Calculated properties

When a film with its surfaces parallel to the (100) planes of YRh₂B₂C (approx. thickness 8 Å, Ir instead of the outermost Rh) is calculated with PBEsol, the mean nearest-neighbour (NN) spacing is 1.882 Å, the thickness between the outermost atoms is 5.703 Å and the minimum distance d_min from a substitution site to any atom in the rest of the slab is 2.131 Å. When the YHfP₂ (11-20) surface (R-3m) (film 5.7 angstroms in thickness) is calculated with r2SCAN, the mean nearest-neighbour (NN) spacing is 2.595 Å, the slab thickness between the outermost nuclei is 4.008 Å and the closest atom–atom distance is 2.513 Å. We ran r2SCAN on the (100) surface of LaTaGe (P4/nmm) (8.1 Å film) and found that its mean nearest-neighbour (NN) spacing is 2.811 Å, its slab thickness between the outermost nuclei is 6.511 Å and its closest atom–atom distance is 2.629 Å. When the Sr₃Au₂Sn (101) surface (P4/mmm) (film 14.4 angstroms in thickness) is calculated with r2SCAN, the mean nearest-neighbour (NN) spacing is 3.210 Å, the slab thickness between the outermost nuclei is 13.24 Å and the closest atom–atom distance is 3.104 Å. When the Pd₃CuGa₂ (101) surface (P4/mmm) (film 11.7 angstroms in thickness) is calculated with r2SCAN, the mean nearest-neighbour (NN) spacing is 2.574 Å, the slab thickness between the outermost nuclei is 10.53 Å and the closest atom–atom distance is 2.461 Å. We ran HSE06 on the SrNi₂ZnF₈ (100) surface (Cmmm) (film 10.2 angstroms in thickness) and found that its mean nearest-neighbour (NN) spacing is 2.011 Å, its slab thickness between the outermost nuclei is 9.569 Å and its closest atom–atom distance is 1.902 Å. We ran HSE06+D3 on a two-dimensional crystal of ordered MoS₁.₂₅Se₀.₅Te₀.₂₅ (Pm) (number of layers: 2) and found that its mean nearest-neighbour (NN) spacing is 2.423 Å, its thickness between the outermost atoms is 10.24 Å and its average spacing between adjacent layers is 6.585 Å. We ran r2SCAN on the TiNb₂ (001) surface (Cmcm) (film 4.7 angstroms in thickness) and found that its mean nearest-neighbour (NN) spacing is 2.689 Å, its slab thickness between the outermost nuclei is 2.248 Å and its closest atom–atom distance is 2.672 Å. We ran HSE06 on the ScAgTe₂ (001) surface (P-42₁m) (film 13.7 angstroms in thickness) and found that its mean nearest-neighbour (NN) spacing is 2.823 Å, its slab thickness between the outermost nuclei is 11.78 Å and its closest atom–atom distance is 2.773 Å. We ran PBEsol on the Ba₂HgAsBi (110) surface (Cmc2₁) (film 9.2 angstroms in thickness) and found that its mean nearest-neighbour (NN) spacing is 2.882 Å, its slab thickness between the outermost nuclei is 9.049 Å and its closest atom–atom distance is 2.607 Å. We ran PBEsol on the In₂AlAs₃ (10-10) surface (P-3m1) (film 13.6 angstroms in thickness) and found that its mean nearest-neighbour (NN) spacing is 2.637 Å, its slab thickness between the outermost nuclei is 13.82 Å and its closest atom–atom distance is 2.443 Å. We ran r2SCAN on the Ag₃PSe₄ (100) surface (Pmn2₁) (film 7.8 angstroms in thickness) and found that its mean nearest-neighbour (NN) spacing is 2.356 Å, its slab thickness between the outermost nuclei is 7.480 Å and its closest atom–atom distance is 2.184 Å.